According to r²SCAN, W2Mo2STe7 in No. 6 (-2% uniaxial strain along [100]) (remark: doubtful) has a hole eff. mass (directional harmonic avg.) of 2.166 m₀.
According to PBE+D3(BJ), alpha-trilithium hexahydroaluminate (+1% uniaxial strain along [0001]) has a hole eff. mass (directional harmonic avg.) of 0.999 m₀.
At the LAK level, ordered Ga0.8Al0.2P in No. 160 (+6.75% shear strain between [11-20] and [1-100]) shows a hole eff. mass (directional harmonic avg.) of 0.294 m₀.
According to GGA-PBEsol, InGaZnO4 in R3m (+2% biaxial strain in the (0001) plane, other dimensions held) (remark: doubtful) has a hole eff. mass (directional harmonic avg.) of 0.976 m₀ and an elastic strain energy of 10.75 meV per atom.
At the rev-vdW-DF2 level, GaBN2 in No. 189 (at 0.5 GPa) shows a hole eff. mass (directional harmonic avg.) of 1.166 m₀.
According to DFT-LDA, CsRbSn2Br6 in No. 123 (remark: doubtful: the gap is so narrow that the bands may be inverted) has a hole eff. mass (directional harmonic avg.) of 0.028 m₀.
At the r2SCAN+rVV10+SOC level, SnZnS2 in No. 187 (remark: doubtful) shows a hole eff. mass (directional harmonic avg.) of 0.506 m₀.
At the rSCAN level, SrSn3Te4 in No. 221 shows a hole eff. mass (directional harmonic avg.) of 0.051 m₀.
At the GGA-PBE level, Zn2PbGeO6 in No. 146 (remark: doubtful: the gap is so narrow that the bands may be inverted) shows a hole eff. mass (directional harmonic avg.) of 2.101 m₀.
At the GGA-PBE level, Li3LaPBi in No. 156 (remark: doubtful: the gap is so narrow that the bands may be inverted) shows a hole eff. mass (directional harmonic avg.) of 0.269 m₀.
According to GGA-PBEsol, ordered AlAs0.5Sb0.5 in No. 160 has a hole eff. mass (directional harmonic avg.) of 0.201 m₀.
At the revPBE level, In2GaAlO6 in R3 (+1% uniaxial strain along [0001]) shows a hole eff. mass (directional harmonic avg.) of 1.681 m₀.
At the DFT-LDA level, LiAuTe in No. 70 shows a hole eff. mass (directional harmonic avg.) of 0.582 m₀.
According to GGA-PBE, HfGe2SiO8 in No. 65 has a hole eff. mass (directional harmonic avg.) of 1.744 m₀.
According to GGA-PBEsol, GaNbO4 in Pmc21 (+0.75% shear strain between [100] and [010]) has a hole eff. mass (directional harmonic avg.) of 3.734 m₀, an elastic strain energy of 0.062 meV per atom and a shear stress of 0.262 GPa.
At the DFT-LDA level, SnSi13 in R3 shows a hole eff. mass (directional harmonic avg.) of 0.220 m₀.
According to GGA-PBE, a 2D sheet of cadmium difluoride (+2% biaxial strain in its plane) (remark: doubtful) has a hole eff. mass (directional harmonic avg.) of 2.979 m₀.
According to r²SCAN, BeY2As2Te in No. 187 has a hole eff. mass (directional harmonic avg.) of 0.335 m₀.
At the vdW-DF-cx level, Rb2Ni3S4 in No. 69 (-0.75% uniaxial strain along [010]) (remark: doubtful) shows a hole eff. mass (directional harmonic avg.) of 2.102 m₀.
According to GGA-PBEsol, SnGe4SeTe4 in No. 8 (remark: doubtful: the gap is so narrow that the bands may be inverted) has a hole eff. mass (directional harmonic avg.) of 0.095 m₀.
According to TPSS, ordered Ge0.5Si0.5O2 in No. 4 (-1.2% biaxial strain in the (100) plane) has a hole eff. mass (directional harmonic avg.) of 2.801 m₀.
At the r²SCAN level, CsBi in No. 14 (+2.25% shear strain between [001] and [010]) shows a hole eff. mass (directional harmonic avg.) of 0.619 m₀.
According to GGA-PBE, ordered Na0.5Li0.5C in No. 44 has a hole eff. mass (directional harmonic avg.) of 2.035 m₀.
At the GGA-PBE level, PbAl2HfO6 in No. 164 shows a hole eff. mass (directional harmonic avg.) of 1.534 m₀.
According to DFT-LDA, Ge5Si9 in R3m (-0.75% uniaxial strain along [0001]) has a hole eff. mass (directional harmonic avg.) of 0.159 m₀, an elastic strain energy of 0.613 meV per atom and an axial stress under uniaxial loading (tensile positive) of -1.281 GPa.
At the GGA-PBEsol level, LuH3O3 in No. 173 shows a hole eff. mass (directional harmonic avg.) of 1.060 m₀.
According to PW91, BaAl2ZrO6 in P4/mmm has a hole eff. mass (directional harmonic avg.) of 0.805 m₀.
At the PBEsol+D3(BJ) level, Ga5AlP6 in No. 21 (+2.4% biaxial strain in the (001) plane, other dimensions held) shows a hole eff. mass (directional harmonic avg.) of 0.226 m₀, an elastic strain energy of 13.94 meV per atom and a mean in-plane stress σ∥ (positive = tensile) of 4.476 GPa.
According to GFN1-xTB (tight binding), ordered Ge0.125Si0.875C in No. 156 has a hole eff. mass (directional harmonic avg.) of 0.996 m₀.
According to WC, β-Ge3N4 in P63/m (+2.4% biaxial strain in the (0001) plane) (remark: doubtful) has a hole eff. mass (directional harmonic avg.) of 2.631 m₀.
According to PW91, AlBN2 in Cm (remark: doubtful) has a hole eff. mass (directional harmonic avg.) of 0.961 m₀.
At the rSCAN level, MgZnSi2O6 in No. 8 (remark: doubtful) shows a hole eff. mass (directional harmonic avg.) of 1.993 m₀.